Computed values

SV⁰ in 3C-SiC (2.7% ¹³C, 7% ²⁹Si) at strain ε = (0%, 0%, +1%); VASP (PBE) and PyCCE; Fermi contact hyperfine coupling a of ¹³C at C1: 33.4 MHz; number of nuclear spins usable as memories per center: 0.938; T$_2$*: 1.13 µs; Hahn-echo coherence time T$_2$: 0.964 ms